Q: What does r2SCAN, from the optical spectrum give for PbNb3S6 in #193?
A: The Drude plasma frequency is 2.15 eV.

Q: What does r2SCAN, from the optical spectrum give for NiPS in #198?
A: The Drude plasma frequency is 2.83 eV.

Task: estimate the r2SCAN+rVV10, from the optical spectrum result for PbBi2Nb2S4 in #166.
Answer: Drude plasma frequency 5.14 eV

Q: What does PBE, from the optical spectrum give for PtZnSn in F-43m (wavelength: 633, thickness: 10)?
A: The Drude plasma frequency is 7.64 eV.

Q: What does r2SCAN, from the optical spectrum give for LiMg2Ru in Fm-3m?
A: The Drude plasma frequency is 4.55 eV.

Q: What does PBE, from the optical spectrum give for LiMgGa in #189 (wavelength: 250, thickness: 10)?
A: The Drude plasma frequency is 4.89 eV.

Q: What does PBE, from the optical spectrum give for CaInSn2 in #123 (wavelength: 633, thickness: 10)?
A: The Drude plasma frequency is 7.30 eV.

Task: estimate the r2SCAN, from the optical spectrum result for Li4AgH3 in #156.
Answer: Drude plasma frequency 4.28 eV

Task: estimate the r2SCAN, from the optical spectrum result for HgTaS2 in #57 (wavelength: 1016, thickness: 10).
Answer: Drude plasma frequency 3.35 eV

Task: estimate the r2SCAN, from the optical spectrum result for LuNiIn4 in #63.
Answer: Drude plasma frequency 4.36 eV

Q: What does r2SCAN, from the optical spectrum give for Na3BaHg2 in #191?
A: The Drude plasma frequency is 3.92 eV.

Q: What does r2SCAN, from the optical spectrum give for Sr2Bi2IBr in P4/nmm?
A: The Drude plasma frequency is 4.27 eV.